First-principles data

crystal & symmetry & case & theory & remark & result \\
\hline
Cl-terminated Si$_{0.5}$Ge$_{0.5}$(100)-(2×1) (one Cl per dimer atom) & - & recoil ejection of GeCl from the surface, kick 50° from the outward normal at a random open azimuth to the group GeCl as a whole, which has 2 Ge-Ge and 1 Ge-Si bonds to the surface and whose Ge lies 2.05 Å below the highest atom, 1.22 nm² cell at 0 K & DFT (r2SCAN) & not checked against measurements & ΔE for removal of neutral GeCl to infinity (all atoms frozen) 5.07 eV \\
amorphous SiO2 on monolayer MoS2 & - & O atom (bonded to 3 Si at 1.76 to 1.80 Å; 4.4 Å from the defect's centre; 5.5 Å into the amorphous SiO2 from the interface) at an O vacancy (charge +2; 1.8 Å into the amorphous SiO2 from the interface) in a stack & HSE06 on HSE06+D3(BJ) geometries & one small model of the interface; includes a wider rearrangement of the stack & oxygen partial atomic charge (IAO scheme, ground state) -0.83 e \\
zinc-blende GaP & F-43m & Cr on Ga's site, charge 0, spin 3/2, about C3v symmetry, nucleus: Cr with 4 P at 2.36 to 2.38 Å, part of the defect and with the most spin & r2SCAN on HSE06 geometries & not checked against measurements & ⁵³Cr quadrupole coupling constant 28.6 MHz \\
amorphous InZnO_x (In/Zn = 1/3) & - & Zn atom (bonded to 4 O; 3.55 Å from the defect) (the higher in coupling of 2 such) at interstitial H (charge -1; as H on metal; nearest metals Zn at 1.6 Å, In at 1.9 Å, Zn at 2.7 Å, Zn at 3.0 Å and Zn at 3.1 Å) & LAK on r2SCAN geometries & such values missed their lab check; a learned potential made the glass; usually not the lowest form at this charge & QCC C_Q for Zn-67 27.6 MHz \\
shorted capacitor of wurtzite Al0.67Sc0.33N (0001) on Pt(111) and under Nb-ended NbN(111) & - & 8 cation planes thick, ordered alloy with zigzag chains of the rarer cation, fcc Pt and rock-salt NbN strained to fit the film, abrupt single-domain model, at the top electrode & LDA on r2SCAN+rVV10 geometries & the same calculation in r2SCAN+rVV10 missed its lab check; the top electrode is strained by up to 5.0%; a band edge is near the Fermi level in r2SCAN+rVV10, so carriers may spill into the film; includes any change in the interface's bonding & Φ$_{n}$(P away from electrode) − Φ$_{n}$(P toward electrode) 0.95 eV \\
WC & P$\bar{6}$m2 & structure type WC, uniaxial strain ⊥ (11$\bar{2}$0), laterally clamped & DFT (r2SCAN) & - & smallest Christoffel matrix eigenvalue ρv² over all directions at 21% tensile strain 61.6 GPa \\
reaction Ir(Cp)* → Ir* + (Cp)* on Ir(111) precovered with 3.9 N per nm² & - & A = 1.03 nm² & optB88-vdW//rev-vdW-DF2 & this method puts whole depositions too far uphill & ΔE$_{rxn}$ (species adsorbed separately) 1.21 eV \\
diffusion of the pair of substitutional F and a vacancy on N sites along the Σ5 (310)[001] symmetric tilt grain boundary in rock-salt TiN & - & - & RPBE & not checked against measurements & ΔE$_{seg}$ (reference: same defect in bulk TiN, negative = segregation favored) -1.76 eV \\
amorphous-phase Al$_{3}$O$_{3}$N & - & reaction Al-N + NH3 → Al-NH2 + H-N of one molecule with one Al-N bond, at one 1.88 Å bond picked for a low transition state and for a low product, with the attacked Al bonded to 4 O and 1 N, and the leaving N to 4 Al at angles of 89°, 109° and 110° to the bond & transition-state theory on r2SCAN+rVV10 & not checked against measurements; a learned potential made the glass; other bonds change too; the search is unsure in glasses with a metal; the attacked bond doesn't fully break; no tunnelling or back reaction & log10 of the reaction rate per bond in s⁻¹ at 400 °C, in equilibrium with the gas at 1 bar -5.1; log10 of the reaction rate per bond in s⁻¹ at 900 °C, in equilibrium with the gas at 1 bar -1.0 \\
amorphous SiO$_{2}$ with a surface OH density of 4.1 nm⁻² & - & etch step (*O)SiF3 + CHF3(g) → *OCHF2 + SiF4(g) (CHF3 breaking the last Si-O back bond; once the site has reacted with 2 HF), initial d(Si-F) = 1.56, 1.57, 1.57 Å and d(Si-O) = 1.60 Å at the reacting Si, 1.60 Å bond broken, cell area 1.45 nm² & r2SCAN+rVV10 & one patch of a glass that a learned potential made; one site of one small amorphous model; the saddle may be that of another motion; the surface is metastable, as it has a lower form; so low a frequency is only rough & lower bound on the imaginary frequency of the transition state 107 cm⁻¹ \\
polar orthorhombic Hf$_{0.5}$Zr$_{0.5}$O$_{2}$ (space group 29) with cation-site Be at 3.12% and compensating O vacancies on 1.56% of the O sublattice & - & 0% biaxial strain relative to the polar phase's (001) plane, lowest-energy orientation for this phase, one Zr$_{16}$Hf$_{15}$BeO$_{63}$ SQS cell & DFT (r2SCAN) & not checked against measurements & pseudocubic short-axis length 5.049 Å; intermediate pseudocubic lattice constant 5.096 Å; longest pseudocubic lattice constant 5.261 Å \\
AlSb & F-43m & Au on Al's site at the Sb core of the 30° Shockley partial, Burgers vector 1/6⟨112⟩, line along ⟨110⟩, glide plane (111), core structure: glide set, with its core atoms paired along the line, one defect per 17.5 Å of line & dielectric-dependent r2SCAN hybrid on r2SCAN geometries & the same calculation in r2SCAN missed its lab check in Si; includes the potential of a charged line, which depends on the cell & binding energy to the dislocation (positive = attractive) for a mid-gap Fermi level, charge state -1 at the core and -2 in the bulk 0.80 eV \\
gas-phase DEA reaction CrOCl$_{4}$ + e⁻ → CrOCl$_{3}$⁻ + Cl & - & - & CCSD(T)//ωB97X-D3(BJ) & not checked against measurements; some of this molecule's thresholds have a large triples correction & thermochemical threshold E$_{th}$(0 K) -3.73 eV \\
the gas-phase oxidative addition IrH(PF3)3 + HI → IrH2I(PF3)3 & - & - & ωB97X-D3(BJ) & - & first reactant's Hirshfeld charge on iridium -0.23 e; reacting I-H bond distance in reactant 2 1.61 Å; Mayer bond order of the reacting I-H bond in the second reactant 0.99; iodine partial charge in reactant 2 (Hirshfeld scheme) -0.06 e \\
TiSi$_{2}$ & Fddd & free-standing (111) slab, 3.1 nm thick,, a < b < c setting, 50 atomic planes, Si-terminated top and bottom, as-cut spacing of 0.28 Å to the next Si plane & PBEsol on rescaled r2SCAN geometries & this method missed its lab check on elements' work functions; partly reconstructed from the ideal cut & Φ 4.98 eV \\
baddeleyite (ZrO$_{2}$) & - & carbon-on-oxygen substitution next to a tantalum-on-zirconium substitution, charge 0, spin 1/2, on the O site with 4 Zr at a mean 2.21 Å, about C1 symmetry, nucleus: O with 3 Zr at 2.15 to 2.28 Å and 1 Ta at 2.21 Å, 2.54 Å from the atom with the most spin & r2SCAN on HSE06 geometries & this charge is never the stable one; in a test radical the isotropic part was over 25% off the all-electron value & ¹⁷O Fermi contact term -24.9 MHz; anisotropic ¹⁷O hyperfine coupling constant b (A∥ = a + 2b) -9.49 MHz \\
gaseous RhF(CO)3 & - & name: tricarbonylfluororhodium & G0W0@ωB97X-D3(BJ)//ωB97X-D3(BJ) & not checked against measurements & BE of occupied level 7 (levels counted from the highest, degeneracies grouped) 15.5 eV; BE of occupied level 8 (levels counted from the highest, degeneracies grouped) 16.6 eV; BE of occupied level 9 (levels counted from the highest, degeneracies grouped) 16.8 eV; BE of occupied level 10 (levels counted from the highest, degeneracies grouped) 17.4 eV; BE of occupied level 11 (levels counted from the highest, degeneracies grouped) 17.7 eV; BE of occupied level 12 (levels counted from the highest, degeneracies grouped) 19.7 eV \\
the aqueous equilibrium [FeCl2(H2O)4] ⇌ [FeCl2(OH)(H2O)2]⁻ + H2O + H⁺ & - & - & r2SCAN-D4/SMD//B3LYP-D4 with no outer waters and a literature proton hydration energy & the same calculation in ωB97M-V/SMD missed its lab check; the method's mean absolute error on like measurements is 4.0 log units & pKa value at 25 °C 7.2 \\
w-AlN & - & gallium-on-aluminum substitution next to a sulfur-on-nitrogen substitution, q = -1 & DFT (r2SCAN) & - & mean Bader charge per atom for 2 N atoms lying 4.1 Å from the defect center -2.42 e; Bader charge on a single N atom at 4.2 Å from the defect centre -2.42 e \\
C vacancy near the interface of nitrided SiO$_{2}$ on the polar faces of 4H-SiC & - & 5.8 Å into the 4H-SiC from interface 2, the C face, (000-1), of 4H-SiC against nitrided SiO2, at a site bonded to 4 Si & HISS & one site in one model; the same calculation in HSE06 missed its lab check & E(+2/+1) − E$_{V}$ in terms of the 4H-SiC valence band edge 1.87 eV; E(+1/0) − E$_{V}$ in terms of the 4H-SiC valence band edge 2.00 eV; E(0/-2) − E$_{V}$ in terms of the 4H-SiC valence band edge 3.21 eV \\
H–Ge(111) (one Ge–H bond per top-layer atom) & - & O atom (in ClMoO2; bonded to Mo; one of 2 alike) of the adsorbed product of the step Ge-H* + MoO2Cl2 → Ge-MoO2Cl* + HCl, adsorption density 0.80 nm⁻² & PBEsol ΔSCF on r2SCAN+rVV10 geometries & not checked against measurements; the product may have lower forms; less sure, as electrons probably drifted into a level that the hole pulls down & O 1s XPS chemical shift referenced to the O atom bonded to Mo in the free MoO$_{2}$Cl$_{2}$ molecule -3.13 eV \\
Si-I & - & gold substitutional next to a selenium substitutional, spin magnetic moments of 2 and 1 μB in charge states +1 and 0, respectively & HISS & the spin is unsure; such values missed their lab check & energy released on relaxing charge state +1 from the equilibrium geometry of charge state 0 to its own 0.19 eV; Huang–Rhys S of the final charge state +1 after a vertical transition at the geometry of charge state 0 12; effective mode energy in charge state +1, one-dimensional +1/0 configuration coordinate 16 meV; energy released on relaxing charge state 0 from the equilibrium geometry of charge state +1 to its own 0.17 eV; Huang–Rhys S of the final charge state 0 after a vertical transition at the geometry of charge state +1 11; effective mode energy in charge state 0, one-dimensional +1/0 configuration coordinate 15 meV \\
Ti at the coincidence interface of Ir(111) with bcc Ta(110) & - & areal solute density 1/0.77 nm⁻², commensurate 6:5 surface cells, θ = 19.5°, ε(Ta) = 0.8%, -1.3% & DFT (PBEsol) & the same calculation in r2SCAN missed its lab check; an idealized interface, with no sites tried inside the Ta; the conductor would break within itself first & change in Griffith work of interfacial separation per solute atom (Rice-Wang, negative if embrittling), solute on the tantalum fracture surface 3.25 eV \\
gas-phase dissociation TeCl(NMe2)⁺ → TeCl + NMe2⁺ (rearranged) & - & - & ωB97M-V//ωB97X-D3(BJ) & not checked against measurements; the ion is at best metastable & dissociation energy at 0 K -0.21 eV \\
transition state of the gas-phase silylation Ti(CH3)2Cp2 + SiH4 → Ti(SiH3)(CH3)2Cp + CpH & - & singlet PES & ωB97X-D3(BJ) & - & length of the Ti-C bond being cleaved 2.36 Å; Mayer bond order of the scissile titanium–carbon bond 1.65; length of the H-Si bond being cleaved 2.20 Å; Mayer bond order of the scissile hydrogen–silicon bond 0.13; incipient Ti–Si bond distance 2.56 Å; BO_Mayer(Ti–Si) of the forming bond 0.74 \\
3C-SiC & F-43m & Ga on Si's site, 3C polytype, charge 0, spin 1/2, about C3v symmetry, nucleus: C with 3 Si at 1.86 Å and 1 Ga at 2.11 Å, with the most spin & hybrid DFT (HSE06) & - & smallest-magnitude principal value of the ¹³C hyperfine tensor -5.14 MHz; intermediate-magnitude principal value of the ¹³C hyperfine tensor -5.14 MHz; ¹³C hyperfine tensor eigenvalue with the largest absolute value 89.4 MHz; core-polarization correction to the ¹³C Fermi-contact hyperfine coupling -36.5 MHz \\
WSe2 & - & recoiling Se atom, 2H polytype, bonded to 3 W, 150-atom cell at 0 K, at r2SCAN+rVV10's lattice, kicked along [-0.11 -0.89 1 -0.55], 104° from pointing at a bonded neighbour, on a line that passes 1.2 Å from the Se atom 4.9 Å ahead, one trajectory after a recoil of 11.9 eV & r2SCAN molecular dynamics & may be off, as a trajectory didn't conserve energy well & potential energy relative to the perfect crystal at 7.21 fs 0.74 eV; potential energy relative to the perfect crystal at 9.37 fs 1.13 eV; potential energy relative to the perfect crystal at 13.8 fs 2.03 eV; potential energy relative to the perfect crystal at 18.44 fs 2.98 eV; potential energy relative to the perfect crystal at 28.54 fs 4.86 eV; potential energy relative to the perfect crystal at 43.22 fs 6.80 eV \\
NH$_{2}$/NH-terminated a-Si$_{3}$N$_{4}$ (4.3 NH$_{2}$ nm⁻², 4.3 NH nm⁻²) & - & N atom (in a molecule with no bond to the surface; bonded to H and 2 Si) of intact adsorbed SiMe3(NHSiMe3), adsorption density 0.86 nm⁻² & PBEsol ΔSCF on r2SCAN+rVV10 geometries & its lab check passed, but had no case like this; one small patch, and a learned potential made the glass; the surface is metastable, as it has a lower form & N 1s BE (vs. E$_{vac}$ of the adsorbate-free surface, one-point calibration to experiment) 401.50 eV; XPS chemical shift of N 1s from the substrate component 0.34 eV \\
HfZrO$_{4}$ & Pc & carbon-on-oxygen substitution next to a fluorine-on-oxygen substitution, polar orthorhombic phase, Hf and Zr in alternate (001) planes, charge 0, spin 1/2, on the O site with 1 Hf and 2 Zr at a mean 2.11 Å and the O site with 2 Hf and 2 Zr at a mean 2.19 Å, about C1 symmetry, nucleus: O with 2 Zr at 2.00 to 2.19 Å and 1 Hf at 2.16 Å, 2.81 Å from the atom with the most spin & hybrid DFT (HSE06) & this charge is never the stable one & atomic p spin population ρ$_{p}$ (PAW sphere) 0.014 electrons \\
alpha-CaF$_{2}$ & - & migration of the silver interstitial, path: the lowest for long-range travel, charge 0 & DFT (PBEsol) & not checked against measurements & migration barrier E$_{m}$ 1.00 eV; migration volume ΔV$_{m}$ = ∂E$_{m}$/∂P 0.5 Å³ \\
zinc-blende GaSb & F$\bar{4}$3m & barium-on-gallium substitution & r2SCAN+rVV10 & - & closest barium–antimony distance, charge state +1 3.19 Å; displacement of Ba from the lattice site in charge state +1 1.45 Å; closest barium–antimony distance, charge state 0 3.21 Å; displacement of Ba from the lattice site in charge state 0 1.45 Å; closest barium–antimony distance, charge state -1 3.13 Å; displacement of Ba from the lattice site in charge state -1 1.37 Å \\
gaseous AuMe(PMe3) & - & name: methyl(trimethylphosphine)gold & binary-encounter-Bethe (BEB) theory on G0W0 levels//ωB97X-D3(BJ) & not checked against measurements & total electron ionization cross section at 10 eV 0.561 Å²; total electron ionization cross section at 12 eV 1.99 Å²; total electron ionization cross section at 15 eV 4.86 Å²; total electron ionization cross section at 20 eV 10.4 Å²; total electron ionization cross section at 30 eV 18.0 Å²; total electron ionization cross section at 50 eV 23.6 Å² \\